First-principles data

We ran HSE06 ΔSCF on r2SCAN+rVV10 geometries on an F atom (bonded to In of the surface; F-surface In 2.15 Å) of reacted ClF3 (split into ClF2O (with O from the slab, on In) and F (on In)) on amorphous InGaZnO4 with 6.9 OH per nm² (coverage 0.86 per nm²) (remark: not checked against measurements; one small patch, and a learned potential made the glass; the surface is metastable, as it has a lower form; other products may be lower) and found that its core-level F 1s binding-energy shift relative to F bonded to Cl in gaseous ClF3, a mean over 3 such atoms is -4.95 eV.
When monoclinic (P21/c) Hf0.5Zr0.5O2 with Si on 3.12% of the cation sites and Ce on 3.12% of the cation sites (stress-free, one quasi-random Hf15Zr15SiCeO64 cell) is calculated with HSE06 on r2SCAN+rVV10 geometries (remark: not checked against measurements), the highest occupied level relative to that of the polar Pca2_1 phase, aligned at the anions is 0.02 eV and the conduction-band offset relative to the polar Pca21 phase (anion-aligned) is 0.16 eV.
When a 3-atom Pd cluster on bare β-Si3N4(0001) (lowest form found, unreacted with the surface) is calculated with rev-vdW-DF2 (remark: the same calculation in r2SCAN+rVV10 missed its lab check; the surface is metastable, as it has a lower form), the per-atom dissociation energy of the supported cluster into isolated adatoms is 0.03 eV, the energy to remove one atom from the cluster as an isolated adatom is 0.04 eV, the energy per atom relative to the bulk metal is -0.05 eV and the cohesive energy per atom of the adsorbed cluster, including its bonding to the surface, vs. free atoms (positive = bound) is 4.08 eV.
When the reaction HBr(g) → Br(surface) + 1/2 H2(g) on Br/Mo(211) with 1.0 Br atoms nm⁻² adsorbed on the originally clean surface (0.97 nm² cell) is calculated with r2SCAN+rVV10 (remark: this method missed its lab check; r2SCAN+rVV10's magnetism here may be an artefact), the cumulative average reaction energy up to this coverage, starting from zero is -2.73 eV.
We ran HSE on Pd_Ga in wurtzite gallium nitride (charge 0, spin 3/2, about C3v symmetry, nucleus: N with 4 Ga at 1.94 to 1.95 Å, 4.92 Å from the atom with the most spin, mean of 6 alike) and found that its nitrogen-14 hyperfine interaction tensor eigenvalue closest to zero is 0.74 MHz, its ¹⁴N principal hyperfine coupling constant (middle by magnitude) is 0.74 MHz, its A(¹⁴N) principal value (largest in magnitude) is 1.69 MHz and its core polarisation term of the ¹⁴N isotropic HFCC is -0.26 MHz.
We ran r2SCAN ΔSCF on a C_O-Si_Hf pair in ordered Hf0.5Zr0.5O2 (Pc) (polar orthorhombic phase, Hf and Zr in alternate (001) planes, charge +2, on the O site with 2 Hf at 2.12 to 2.24 Å and 2 Zr at 2.15 to 2.26 Å, atom: C with 2 O at 1.45 to 1.50 Å, 1 Si at 1.87 Å and 2 Zr at 2.43 to 2.82 Å, part of the defect) (remark: such values missed their lab check) and found that its ΔE_B(C 1s) relative to C_O (q = -2) is 6.10 eV, its initial-state term of ΔE_B(C 1s) (reference: C on the O site, defect charge -2) is 5.47 eV and its final-state relaxation contribution to the C 1s BE shift (reference: C on the O sublattice at charge -2) is 0.63 eV.
When the reaction AlMe3 → AlMe2* + Me* (dissociative adsorption) on bare (101) surface of anatase TiO2 (1.16 nm² cell) is calculated with RPBE//r2SCAN+rVV10 (remark: not checked against measurements), the binding energy of the reactant to the surface (negative if bound) is -0.39 eV, the energy of reaction from isolated reactants to product is -0.38 eV and the reaction energy from separated reactants to product at the most stable site found is -0.34 eV.
When the model's 49 O atoms bonded to three Al in the amorphous Al2O3 in a stack of amorphous Al2O3/amorphous InGa3Zn2O8 heterostructure is calculated with PBEsol on HSE06 geometries (remark: atoms' shifts narrowly missed their lab check; one small model of the interface), the mean initial-state O 1s core-level shift (CLS), referenced to the average BE inside the a-Al2O3 is 0.06 eV, the lowest initial-state O 1s BE shift with respect to the average line position inside the a-Al2O3 is -0.89 eV and the highest initial-state O 1s binding energy shift with respect to the average inside the a-Al2O3 is 0.69 eV.
When the reaction Ta(CH3O)(NH2)* → Ta(CH3O)(NH)* + H* on N-terminated ε-TaN(10-11) is calculated with harmonic transition-state theory on optB88-vdW//rev-vdW-DF2 (remark: the same calculation in rev-vdW-DF2 missed its lab check on barriers; the barrier may be too low, as DFT didn't follow the whole path), the log₁₀ of the forward rate constant k_f (s⁻¹) at 200 °C is 5.0, the log₁₀ of the forward rate constant k_f (s⁻¹) at 300 °C is 6.3, the log₁₀ of the forward rate constant k_f (s⁻¹) at 400 °C is 7.3 and the log10 of the backward rate constant in site⁻¹ s⁻¹ at 300 °C and unit coverages is -3.7.
We ran r²SCAN on an O vacancy with added F near the interface of orthorhombic Hf0.5Zr0.5O2(100) on amorphous SiO2 (5.7 Å into the amorphous SiO2 from interface 1) (remark: one site in one model; includes a wider rearrangement of the stack; not checked against measurements) and found that its binding energy with respect to atomic F (positive = exothermic binding), q = +1 → +1 is 5.60 eV, its binding energy (positive if bound) relative to a free F atom (Fermi level at the VBM of orthorhombic Hf0.5Zr0.5O2) is 3.07 eV and its binding energy (positive if bound) relative to a free F atom (Fermi level at mid-gap of orthorhombic Hf0.5Zr0.5O2) is 5.30 eV.
We ran HSE on an Al_Ga-Ti_Ga pair in beta-gallium oxide (charge 0, spin 1/2, on the Ga site with 6 O at a mean 2.00 Å and the Ga site with 6 O at a mean 2.00 Å, about C1 symmetry, nucleus: Ti with 6 O at 1.96 to 2.15 Å, part of the defect and with the most spin) (remark: not checked against measurements) and found that its quadrupole coupling constant eQV_zz/h for titanium-47 is 35.8 MHz and its η_Q is 0.36.
When wurtzite GaN with Sr on 25% of the cation sites and Hf on 25% of the cation sites (stress-free, one quasi-random Ga24Sr12Hf12N48 cell, uniform polarization reversal through the layered hexagonal structure) is calculated with LDA (remark: not checked against measurements), the polarisation switching barrier is 176.1 meV per formula unit, the E_reversed − E_initial (dopants fixed in place) is -7.2 meV per formula unit and the ½ΔP on switching, c-axis component is 101.7 μC/cm².
When an added F atom (bonded to 1 Si at 1.58 Å; 3.9 Å into the amorphous Si4O5N2 from the interface) at an O vacancy with added F (charge -1; 2.1 Å into the amorphous Si4O5N2 from the interface) in a stack of Si(001)–Si4O5N2 interface is calculated with r2SCAN ΔSCF on HSE06 geometries (remark: atoms' shifts narrowly missed their lab check; one small model of the interface), the Si-VBM-referenced F 1s binding energy E_b with single-line calibration to experiment is 685.78 eV.
We ran PBE0-D3(BJ)/SMD//B3LYP-D4 on the aqueous cleavage of the Si-N bond of the silicon oxynitride cluster model Si(OSiH3)2(NH2)-NHSiH3 by HF with HCl (3 further explicit waters, etchant at 1 mol/L, its parts already together, associative path) (remark: this method missed its lab check; the change with temperature is unreliable; probably overstates the barrier, as another protonated group would leave first; another path, with a much lower barrier, may be taken instead; ωB97M-V's Si-N barriers are far below those from measured etch rates) and found that its log10 of the Eyring rate constant per bond (s⁻¹) at 80 °C and 1 M preassociated etchant is 8.4.
We ran r2SCAN-D4/SMD//B3LYP-D4 on the aqueous cleavage of the Si-O bond of Si(OH)F2-OH by HO2⁻ (keeping its O-O bond) (3 further explicit waters, etchant at 1 mol/L, associative path) (remark: this method missed its lab check) and found that its Gibbs free energy of the reactant complex relative to the separated reactants at 25 °C is -37.6 kJ mol⁻¹, its first transition-state free energy referenced to the reactants at infinite separation (silicon–oxygen bond formation, 25 °C) is 0.8 kJ mol⁻¹, its G_rel of the intermediate (adduct, 25 °C, separated reactants as reference) is -37.2 kJ mol⁻¹, its free energy of the second transition state (Si–O bond breaking and hydrogen transfer) with respect to the isolated reactants at 25 °C is 31.3 kJ mol⁻¹ and its ΔG of the product complex vs. separated reactants (25 °C) is -14.3 kJ mol⁻¹.
We ran r²SCAN on niobium nitride (NbN) (Fm-3m) (in shear on (110) along [001], other stresses relaxed) (remark: not checked against measurements; in r2SCAN the structure is unstable, or nearly so, even before it's strained; another distortion may set in much earlier; earlier instabilities weren't tested; the crystal gives way abruptly) and found that its critical engineering shear strain at the stress peak is 48.1 %.
When an O atom (bonded to 3 Ga; 3.62 Å from the defect) at an O vacancy with one H 3.4 Å away (charge +1; as H on metal; the missing O was bonded to 2 Ga and 1 Zn; the metals nearest to the vacant site are Ga at 1.7 Å, Ga at 2.0 Å, Zn at 2.1 Å, Ga at 3.3 Å and Zn at 3.4 Å) in a-Ga-Zn-O (cation ratio Ga:Zn = 2:1) is calculated with r²SCAN (remark: such values missed their lab check; a learned potential made the glass), the electric quadrupole coupling constant C_Q of the O-17 nucleus is 4.70 MHz and the asymmetry parameter η of the electric field gradient tensor is 0.31.
We ran HSE on Ge on Si's site next to Te on Si's site in diamond cubic Si (Fd-3m) (net spin 1 μB at charge +1 and 0 μB at charge 0) (remark: depends on the cell's size) and found that its (+/0) donor level above the valence band is 1.02 eV and its donor ionization energy (+/0) is 0.12 eV.
We ran r2SCAN with half a core hole on the O atom (of those within 4 Å) whose 1s level changes most at an O vacancy (charge 0) in amorphous InGaZnO_x (In/Ga/Zn molar ratio 1/2/1) (remark: such values missed their lab check; a learned potential made the glass; some sites include a lasting rearrangement of the glass) and found that its 1σ width of the distribution of O K-edge absorption centroid shifts over 32 sites is 0.22 eV, its 7-site average of the K-edge NEXAFS centroid shift for O bonded to 2 Ga and 1 Zn, with respect to the same atom in the defect-free cell is -0.10 eV, its 3-site average of the K-edge NEXAFS centroid shift for O bonded to 2 In and 1 Ga, with respect to the same atom in the defect-free cell is -0.05 eV, its 4-site average of the K-edge NEXAFS centroid shift for O bonded to 1 In and 2 Ga, with respect to the same atom in the defect-free cell is -0.12 eV, its mean O K-edge center-of-mass shift with respect to the defect-free structure at the same site, 9 sites bonded to 1 In, 1 Ga and 1 Zn is 0.07 eV and its mean O K-edge center-of-mass shift with respect to the defect-free structure at the same site, 3 sites bonded to 1 In, 1 Ga and 2 Zn is -0.35 eV.
We ran PBE0-D3(BJ)/SMD//B3LYP-D4 on Si–O bond cleavage in SiF3-OSiH3 (a cluster model of SiO2) by HF2⁻ in aqueous solution (6 further explicit waters, etchant at 1 mol/L, an alternative to the lowest path found, associative path) (remark: this method missed its lab check; rough, as a constrained structure stands in for a saddle) and found that its largest free energy barrier at 25 °C measured from the reactants or any preceding minimum is 36.1 kJ mol⁻¹.
When an O atom (bonded to 4 In; 3.24 Å from the defect) at an O vacancy holding one H (charge -1; as H on metal; the missing O was bonded to 4 In; nearest metals In at 1.9 Å, In at 2.2 Å, In at 2.4 Å, In at 2.4 Å and In at 3.4 Å) in amorphous form of In2O3 is calculated with r²SCAN (remark: not checked against measurements; a learned potential made the glass; it may ionize in a larger cell; metals trap two of the electrons, and in HSE06 such forms are almost never as stable as charge +1; includes a lasting rearrangement of the glass; without the cell's charged background, about 0.2 eV higher per unit of positive charge; with the core hole its sign may differ), the initial-state O 1s core-level binding energy shift relative to the O average in the defect-free film is -0.07 eV and the initial-state O 1s core-level shift (CLS) from the same atom's binding energy in the pristine structure is -0.01 eV.
We ran harmonic transition-state theory on optB88-vdW//rev-vdW-DF2 on the reaction Ir(CH2CHCHCH2)(Cp)* + O* → Ir(cyclo[CCHCHCHCH])(CH2CHCHCH2)* + OH* on Ir(100) (remark: the same calculation in rev-vdW-DF2 missed its lab check on barriers; an adsorbate's ring lies on the surface, and has nearly left its metal) and found that its log10 of the backward rate constant in site⁻¹ s⁻¹ at 300 °C and unit coverages is -23.5.
We ran r²SCAN on a Zn atom (bonded to 4 O; 3.10 Å from the defect) at an O vacancy (charge +2; the missing O was bonded to 1 In and 2 Ga; nearest metals Ga at 1.7 Å, Ga at 2.2 Å, In at 2.3 Å, Zn at 3.1 Å and In at 3.3 Å) in amorphous InGaZnO_x (In/Ga/Zn molar ratio 2/1/1) (remark: such values missed their lab check; a learned potential made the glass; includes a lasting rearrangement of the glass) and found that its ⁶⁷Zn quadrupole coupling C_Q (eQV_zz/h) is 45.6 MHz and its asymmetry parameter η of the electric field gradient tensor is 0.46.
We ran RPBE//rev-vdW-DF2 on HCOOH* dissociation to COOH* and H* on the Ru(0001) surface at a Cp precoverage of 1.9 nm⁻² (1.59 nm² cell) (remark: the clean surface's cell may differ in width) and found that its coverage-induced shift of the transition-state energy from its clean-surface value, both relative to the gas phase is 0.25 eV.